Calculations on an O atom (bonded to 1 In, 1 Ga and 2 Zn; 3.31 Å from the defect) at an O vacancy (charge 0; the missing O was bonded to 1 In, 1 Ga and 1 Zn; nearest metals Ga at 1.5 Å, Zn at 1.8 Å, In at 1.8 Å, In at 3.4 Å and Zn at 3.4 Å) in amorphous InGaZnO4 generated with a cooling rate of 3 K/ps with r²SCAN (remark: such values missed their lab check; a learned potential made the glass) yield a C_Q(¹⁷O) of 2.81 MHz and a η (EFG) of 0.25.